Calculated properties

We ran DFT-HSE06 on the neutral C interstitial (Cᵢ) in Pd₅AuCu₂ in I4/mmm, No. 139 (calculated in a cell of 32 atoms) and found that its density of states within about 0.4 eV of the Fermi level is 0.486 states/eV per atom.
When a substitutional Al impurity at the Ni site (Al_Ni) (site 5 of 5) in VNi₁₂Sb₃ in P4/mmm, No. 123 (8.33% Al doping) is calculated with r2SCAN+rVV10, the density of states within about 0.4 eV of the Fermi level is 0.725 states/eV per atom.
We ran DFT-r2SCAN on Mg2Ga in R32 (remark: doubtful) and found that its density of states within about 0.4 eV of the Fermi level is 0.333 states/eV per atom.
We ran WC on Ti₄FeRh in P4/mmm, No. 123 and found that its density of states within about 0.4 eV of the Fermi level is 1.001 states/eV per atom.
When Hf₂ZrNbS₈ in P3m1, No. 156 is calculated with HSE12s, the density of states within about 0.4 eV of the Fermi level is 0.176 states/eV per atom.
When a substitutional Ag impurity at the Ni site (Ag_Ni) in BaNi₂Ge in R3̄m, No. 166 (1 out of 16) is calculated with DFT-PBEsol, the density of states within about 0.4 eV of the Fermi level is 0.685 states/eV per atom.
When AgGa2Al5 in C2/m is calculated with OFR2, the density of states within about 0.4 eV of the Fermi level is 0.344 states/eV per atom.
We ran N12 on a neutral Xe interstitial in Sr2IrCu3Ga4 in P-4m2 (30-atom cell) and found that its density of states within about 0.4 eV of the Fermi level is 0.446 states/eV per atom.
When a neutral Al-site vacancy (V_Al) in CoAl₂ in P4/mmm, No. 123 (calculated in a cell of 24 atoms) is calculated with DFT (LDA), the density of states within about 0.4 eV of the Fermi level is 0.436 states/eV per atom.
When HfZrCTe in P3̄m1, No. 164 is calculated with DFT-HSE06, the density of states within about 0.4 eV of the Fermi level is 0.210 states/eV per atom.
We ran mBEEF on a neutral Al-on-Ru antisite (Al_Ru) (next to 8 Al, 1 Co and 5 Ru) in Ru₂CoCu₂Al₅ in P4mm, No. 99 (calculated in a cell of 40 atoms) and found that its density of states within about 0.4 eV of the Fermi level is 0.234 states/eV per atom, its spin polarisation near the Fermi level is 9.30 %, its net spin moment of the cell is 1.999 μB and its largest spin moment on one atom is 0.848 μB.
We ran MGGAC on Nb₄N₅ in I4/m, No. 87 and found that its density of states within about 0.4 eV of the Fermi level is 0.227 states/eV per atom.
We ran DFT-r2SCAN on a neutral Si-site vacancy (V_Si) in CaAl₂Si₂ in P6₃/mmc, No. 194 (calculated in a cell of 30 atoms) and found that its density of states within about 0.4 eV of the Fermi level is 0.222 states/eV per atom.
We ran DFT-PBEsol on Sn substituting for Sb in Hf5GaSb3 in P63/mcm (1 in 12) and found that its density of states within about 0.4 eV of the Fermi level is 0.412 states/eV per atom.
We ran r2SCAN+SOC on a substitutional Bi impurity at the Ta site (Bi_Ta) in Ba₃Ta₄O₁₂ in Im3̄m, No. 229 (1 out of 8) and found that its density of states within about 0.4 eV of the Fermi level is 0.097 states/eV per atom.
When CaLaPt₄Sn₂ in P6̄m2, No. 187 is calculated with r2SCAN+SOC, the density of states within about 0.4 eV of the Fermi level is 0.480 states/eV per atom.
We ran DFT-PBEsol on Mg substituting for Ca in CaTi2O4 in Cmcm (1 in 6) and found that its density of states within about 0.4 eV of the Fermi level is 0.411 states/eV per atom.
When Y₆As₂PS₃ in P1̄, No. 2 is calculated with r2SCAN-L, the density of states within about 0.4 eV of the Fermi level is 0.328 states/eV per atom.
When Ag substituting for In in Hf6FeIn2 in P-62m (1 in 6) is calculated with DFT-PBEsol, the density of states within about 0.4 eV of the Fermi level is 1.050 states/eV per atom.
When a neutral Pd-on-W antisite in WPd2 in Immm (27-atom cell) is calculated with DFT-HSE06, the density of states within about 0.4 eV of the Fermi level is 0.488 states/eV per atom.
When a neutral Zr-on-Mg antisite (Zr_Mg) in MgZrGa₂ in P4/mmm, No. 123 (calculated in a cell of 32 atoms) is calculated with r2SCAN+D3(BJ)-ATM, the density of states within about 0.4 eV of the Fermi level is 0.350 states/eV per atom.
We ran DFT-PBEsol on the neutral Cu self-interstitial (Cuᵢ) in BaIrRhCu in R3m, No. 160 (calculated in a cell of 32 atoms) and found that its density of states within about 0.4 eV of the Fermi level is 0.889 states/eV per atom, its spin polarisation near the Fermi level is -3.87 % and its largest spin moment on one atom is 0.207 μB.
When a substitutional Ni impurity at the Pt site (Ni_Pt) in PtB (platinum monoboride) in R3̄m, No. 166 (1 out of 14) is calculated with DFT-HSE06 (remark: doubtful), the density of states within about 0.4 eV of the Fermi level is 0.144 states/eV per atom.
When a neutral B-on-As antisite (B_As) in Ta₃B₂As in P6₃/mmc, No. 194 (calculated in a cell of 36 atoms) is calculated with DFT-r2SCAN, the density of states within about 0.4 eV of the Fermi level is 0.277 states/eV per atom.